Calculated properties

bare Cu(111), surface Cu atom (bonded to 9 Cu, and to C of the adsorbate; 0.2 Å above the adsorbate-free surface's top heavy atom) beside the adsorbed product of the step Cu(acac)2 → Cu(acac)* + acac*, coverage 1.14 per nm² | r2SCAN ΔSCF on r2SCAN+rVV10 geometries (remark: its lab check passed, but had no case like this; the product may have lower forms) | Cu 2p3/2 binding energy (referenced to the Fermi level, calibrated to one measured line) 932.60 eV | Cu 2p3/2 core-level shift with respect to the substrate line -0.20 eV | initial-state contribution to the Cu 2p3/2 core-level shift relative to the substrate peak -0.23 eV | relaxation contribution to the Cu 2p3/2 chemical shift with respect to the substrate peak 0.03 eV
interstitial H in amorphous In-Mg-Zn-O with an In:Mg:Zn atomic ratio of 3:1:2, Fermi level at the conduction band minimum, against ½H2 | HSE06 (relaxed in HSE06) (remark: a learned potential made the glass; not checked against measurements; some of its traps are shallow in r2SCAN, and may ionise in a larger cell) | SD of E_form over sites (charge state -1) 0.42 eV
zb-Al0.67Sc0.33N supercell whose cation sublattice is 8.33% hafnium and whose anion sublattice is 8.33% carbon, stress-free, one quasi-random Al28Sc16Hf4C4N44 cell | r2SCAN+rVV10 | mean Bader net atomic charge on aluminum 2.47 e | mean Bader net atomic charge on scandium 1.86 e | mean Bader net atomic charge on hafnium 2.13 e | mean Bader net atomic charge on nitrogen -2.22 e | mean Bader net atomic charge on carbon -2.44 e
rhombohedral lanthanum aluminium oxide, H_i–H_i center, charge +2, Ci symmetry, local vibrational mode: the 3rd highest of 5, shared by the defect's H and H | DFT (r2SCAN) | deuterium isotope shift of the vibrational frequency in the harmonic approximation (both defect H atoms replaced by D) -323.5 cm⁻¹ | harmonic H/D frequency ratio with both H atoms of the defect replaced by D 1.390